First-principles data

Q: What does r2SCAN meta-GGA give for Sc9Re12Ru8N6 in P312?
A: The density ρ is 12.01 g/cm3, the E_compound − E_competing phases is 137 meV/atom, the cohesion energy is 6.64 eV per atom and the N(E_F) is 0.56 per eV per atom.

Task: estimate the r2SCAN meta-GGA result for hexagonal LiMo2N3 in P6_3/mcm.
Answer: density ρ 7.05 g/cm3, E_compound − E_competing phases -111 meV/atom, cohesion energy 5.30 eV per atom and N(E_F) 0.13 per eV per atom

Q: What does r2SCAN meta-GGA give for trigonal TiNb2C3 in P-3m1?
A: The density ρ is 6.85 g/cm3, the E_compound − E_competing phases is 22 meV/atom, the cohesion energy is 7.49 eV per atom and the N(E_F) is 0.29 per eV per atom.

Task: estimate the r2SCAN meta-GGA result for tetragonal Cs2PbGe in I-42d.
Answer: density ρ 5.16 g/cm3, E_compound − E_competing phases 17 meV/atom and cohesion energy 2.36 eV per atom

Task: estimate the r2SCAN meta-GGA result for rhombohedral CoNi2Cu in R-3m.
Answer: density ρ 9.24 g/cm3, E_compound − E_competing phases 38 meV/atom, cohesion energy 4.46 eV per atom and N(E_F) 0.83 per eV per atom

Q: What does r2SCAN+rVV10 give for rhombohedral Ir7PtBi6Sb3S7 in R3?
A: The density ρ is 11.80 g/cm3, the E_compound − E_competing phases is 62 meV/atom and the cohesion energy is 4.73 eV per atom.

Q: What does r2SCAN+rVV10 give for chalcopyrite CdSiAs2 in I-42d?
A: The density ρ is 5.09 g/cm3, the E_compound − E_competing phases is -49 meV/atom and the cohesion energy is 3.26 eV per atom.
When it is measured, the density is 5.12 g/cm³ (chalcopyrite, X-ray density, X-ray diffraction).

Q: What does r2SCAN meta-GGA give for rhombohedral Mg3GaN3 in R3m?
A: The density ρ is 3.62 g/cm3, the E_compound − E_competing phases is 49 meV/atom and the cohesion energy is 3.99 eV per atom.

Task: estimate the r2SCAN meta-GGA result for Rb2Pt in Fm-3m.
Answer: density ρ 5.01 g/cm3, E_compound − E_competing phases 123 meV/atom and cohesion energy 2.41 eV per atom

Q: What does r2SCAN meta-GGA give for orthorhombic LuScAl2O6 in Ibca?
A: The density ρ is 5.70 g/cm3, the E_compound − E_competing phases is 36 meV/atom and the cohesion energy is 6.83 eV per atom.

Q: What does r2SCAN meta-GGA give for YbPdSn2 in Cmcm?
A: The density ρ is 9.48 g/cm3, the E_compound − E_competing phases is -2 meV/atom, the cohesion energy is 3.86 eV per atom and the N(E_F) is 0.50 per eV per atom.

Task: estimate the r2SCAN meta-GGA result for Y4ZrRuRhN in Cc.
Answer: density ρ 6.45 g/cm3, E_compound − E_competing phases 83 meV/atom, cohesion energy 5.68 eV per atom and N(E_F) 0.71 per eV per atom

Q: What does r2SCAN meta-GGA give for rhombohedral PbSc3Te6 in R-3?
A: The density ρ is 5.73 g/cm3, the E_compound − E_competing phases is 74 meV/atom, the cohesion energy is 3.95 eV per atom and the N(E_F) is 0.34 per eV per atom.

Q: What does r2SCAN+rVV10 give for ZnInSbTe in R3m?
A: The density ρ is 5.64 g/cm3, the E_compound − E_competing phases is 43 meV/atom and the cohesion energy is 2.73 eV per atom.

Q: What does r2SCAN meta-GGA give for KNa4(CN2)2(N3) in C2/m?
A: The density ρ is 2.24 g/cm3, the E_compound − E_competing phases is 2 meV/atom and the cohesion energy is 4.32 eV per atom.

Task: estimate the r2SCAN+D4 result for hexagonal ZrAt2 in P6_3/mmc.
Answer: density ρ 8.30 g/cm3 and E_compound − E_competing phases 56 meV/atom

Q: What does r2SCAN meta-GGA give for tetragonal ZrSi2 in P4_2/nmc?
A: The density ρ is 4.87 g/cm3, the E_compound − E_competing phases is -4 meV/atom, the cohesion energy is 5.67 eV per atom and the N(E_F) is 0.20 per eV per atom.
Measurements on ZrSi2 (orthorhombic, Cmcm) find a density of 4880 kg/m³.

Q: What does r2SCAN meta-GGA give for trigonal Hf3C2N in P-3m1?
A: The density ρ is 12.99 g/cm3, the E_compound − E_competing phases is 7 meV/atom, the cohesion energy is 7.94 eV per atom and the N(E_F) is 0.15 per eV per atom.

Q: What does r2SCAN meta-GGA give for tetragonal AuInSiTe4 in I-4?
A: The density ρ is 6.30 g/cm3, the E_compound − E_competing phases is 45 meV/atom and the cohesion energy is 3.00 eV per atom.

Q: What does r2SCAN meta-GGA give for trigonal Mn3Ni2Zn in P-3m1?
A: The density ρ is 7.46 g/cm3, the E_compound − E_competing phases is 0 meV/atom, the cohesion energy is 3.64 eV per atom and the N(E_F) is 0.20 per eV per atom.

Task: estimate the r2SCAN meta-GGA result for hexagonal YTaN2 in P6_3/mmc.
Answer: density ρ 10.26 g/cm3, E_compound − E_competing phases 24 meV/atom, cohesion energy 7.05 eV per atom and N(E_F) 0.02 per eV per atom

Task: estimate the r2SCAN meta-GGA result for tetragonal LaTa2O5N in P4/mmm.
Answer: density ρ 7.87 g/cm3 and E_compound − E_competing phases 101 meV/atom

Q: What does r2SCAN meta-GGA give for monoclinic CaFeO3 in P2_1/m?
A: The density ρ is 4.50 g/cm3, the E_compound − E_competing phases is 74 meV/atom and the cohesion energy is 5.26 eV per atom.

Task: estimate the r2SCAN meta-GGA result for hexagonal HfCo5 in P6/mmm.
Answer: density ρ 10.30 g/cm3, E_compound − E_competing phases 89 meV/atom, cohesion energy 5.07 eV per atom and N(E_F) 1.04 per eV per atom

Q: What does r2SCAN+U give for VOF in I4/m?
A: The density ρ is 3.52 g/cm3 and the E_compound − E_competing phases is 37 meV/atom.
Experimentally, VOF (rutile, P42/mnm) has a density of 4.46 g/cm³ (directly observed density).

Q: What does r2SCAN meta-GGA give for tetragonal Ba2Ag3InSn4 in P-4m2?
A: The density ρ is 7.16 g/cm3, the E_compound − E_competing phases is 0 meV/atom, the cohesion energy is 3.26 eV per atom and the N(E_F) is 0.43 per eV per atom.

Q: What does r2SCAN meta-GGA give for hexagonal HoTaB4 in P6/mmm?
A: The density ρ is 10.55 g/cm3, the E_compound − E_competing phases is -82 meV/atom and the N(E_F) is 0.14 per eV per atom.

Task: estimate the r2SCAN meta-GGA result for hexagonal V3GaB8 in P-6m2.
Answer: density ρ 5.02 g/cm3, cohesion energy 6.03 eV per atom and N(E_F) 0.332 per eV per atom

Task: estimate the r2SCAN meta-GGA result for cubic RuP3 in Im-3.
Answer: density ρ 4.97 g/cm3, E_compound − E_competing phases 172 meV/atom, cohesion energy 4.55 eV per atom and N(E_F) 0.69 per eV per atom

Q: What does r2SCAN+rVV10 give for hexagonal Li4ZnP2 in P6_3mc?
A: The density ρ is 2.47 g/cm3, the E_compound − E_competing phases is 30 meV/atom and the cohesion energy is 2.88 eV per atom.

Q: What does r2SCAN meta-GGA give for orthorhombic CuNi3O6 in Cmmm?
A: The density ρ is 6.13 g/cm3, the E_compound − E_competing phases is 37 meV/atom, the cohesion energy is 4.42 eV per atom and the N(E_F) is 0.16 per eV per atom.

Q: What does r2SCAN+D4 give for trigonal BiTe2 in P-3m1?
A: The density ρ is 7.69 g/cm3, the E_compound − E_competing phases is 130 meV/atom and the N(E_F) is 0.71 per eV per atom.